Calculated properties

* Co4Pd5In in P4/mmm: MACE-MPA-0 (machine-learned potential) bulk modulus 164 GPa